Computed values

formula  symmetry  system  functional  remark  result
YZnTlC2  P-4m2  on the lattice of ScZnTlC2  LDA (VWN)  doubtful  average DOS within approximately ±0.2 eV of the Fermi level 0.308 states/eV per atom
BiSb  Pm-3m  -  DFT-PBE  doubtful  average DOS within approximately ±0.2 eV of the Fermi level 0.625 states/eV per atom
Ti<sub>3</sub>Al<sub>4</sub>  C2/m  -  DFT-PBE  -  average DOS within approximately ±0.2 eV of the Fermi level 0.732 states/eV per atom
NaFeAs  P4/nmm  -3% (001) biaxial strain  DFT-PBE  doubtful  average DOS within approximately ±0.2 eV of the Fermi level 0.592 states/eV per atom
Ti<sub>2</sub>Ga  P6<sub>3</sub>/mmc  -  DFT (LDA)  -  average DOS within approximately ±0.2 eV of the Fermi level 1.144 states/eV per atom
Hg<sub>2</sub>PBr  P3m1  -  DFT-PBEsol  -  average DOS within approximately ±0.2 eV of the Fermi level 0.286 states/eV per atom; average Fermi velocity 6.204 10⁵ m/s
marcasite-type CoSb<sub>2</sub>  -  -  DFT-PBE  -  average DOS within approximately ±0.2 eV of the Fermi level 0.314 states/eV per atom
Hf<sub>4</sub>Ta  P-3m1  at a pressure of 0.5 GPa  DFT-PBEsol  -  average DOS within approximately ±0.2 eV of the Fermi level 1.106 states/eV per atom
full-Heusler Ni<sub>2</sub>MnSn  -  -  DFT-r2SCAN  -  average DOS within approximately ±0.2 eV of the Fermi level 0.521 states/eV per atom; average Fermi velocity 5.635 10⁵ m/s; spin polarization near E<sub>F</sub> -24.35 %; largest on-site spin moment 3.844 μB
Mo2CoNiSi2  R-3m  -  DFT-PBEsol  -  average DOS within approximately ±0.2 eV of the Fermi level 0.672 states/eV per atom
RuPd2Ni3Si3  Amm2  +1.5% biaxial strain in the (001) plane  DFT-PBE  -  average DOS within approximately ±0.2 eV of the Fermi level 0.489 states/eV per atom
Cu<sub>7</sub>In<sub>3</sub>  C2  -1% [010] uniaxial strain  DFT-PBEsol  -  average DOS within approximately ±0.2 eV of the Fermi level 0.257 states/eV per atom
RuRh  P-6m2  -  SCAN  -  average DOS within approximately ±0.2 eV of the Fermi level 1.033 states/eV per atom; average Fermi velocity 4.909 10⁵ m/s; relative energy E<sub>rel</sub> vs. the CuPt-type polymorph -27.22 meV per atom
ordered Ta<sub>0.5</sub>Nb<sub>0.5</sub>C  P4/mmm  -  DFT-PBEsol  -  average DOS within approximately ±0.2 eV of the Fermi level 0.330 states/eV per atom; average Fermi velocity 8.756 10⁵ m/s; VRH shear modulus G 226.6 GPa; Young's modulus E in the Hill approximation 554.3 GPa; C<sub>11</sub> 623.1 GPa; C<sub>12</sub> 243.3 GPa
NiSe  P6<sub>3</sub>mc  -  DFT-PBEsol  -  average DOS within approximately ±0.2 eV of the Fermi level 0.996 states/eV per atom; average Fermi velocity 3.638 10⁵ m/s
Ta<sub>3</sub>Si  Pm-3n  at the lattice parameters of Mo<sub>3</sub>Si  DFT-PBEsol  -  average DOS within approximately ±0.2 eV of the Fermi level 0.907 states/eV per atom
TiSeTe  -  sheet  DFT-PBE  -  average DOS within approximately ±0.2 eV of the Fermi level 0.428 states/eV per atom; in-plane ⟨Y<sub>2D</sub>⟩ 47.40 N/m
RuCo  Pm-3m  -  DFT (LDA)  -  average DOS within approximately ±0.2 eV of the Fermi level 1.767 states/eV per atom; average Fermi velocity 3.026 10⁵ m/s; spin polarization near E<sub>F</sub> -53.47 %; largest on-site spin moment 1.137 μB
HfZrN2  P-6m2  -2.4% biaxial strain in the (0001) plane  LDA+SOC  -  average DOS within approximately ±0.2 eV of the Fermi level 0.278 states/eV per atom
GaTaSe<sub>4</sub>  P2/m  -  DFT-r2SCAN  -  average DOS within approximately ±0.2 eV of the Fermi level 0.227 states/eV per atom
delta-ZrH<sub>2</sub>  Fm-3m  -  DFT-r2SCAN  -  average DOS within approximately ±0.2 eV of the Fermi level 0.443 states/eV per atom; average Fermi velocity 2.669 10⁵ m/s
SnReSe<sub>4</sub>  P-6m2  +3.6% shear, axes [11-20] and [1-100]  optB88-vdW  -  average DOS within approximately ±0.2 eV of the Fermi level 0.554 states/eV per atom; strain energy 2.319 meV per atom; σ<sub>shear</sub> 0.859 GPa
SrAg<sub>2</sub>Ga  R-3m  -  PBE+D3(BJ)  -  average DOS within approximately ±0.2 eV of the Fermi level 0.510 states/eV per atom; average Fermi velocity 6.796 10⁵ m/s
Ag<sub>2</sub>In  Cm  +1.2% (001) biaxial strain  DFT (LDA)  -  average DOS within approximately ±0.2 eV of the Fermi level 0.224 states/eV per atom; strain energy 2.402 meV per atom; avg. in-plane stress (+ = tension) 1.691 GPa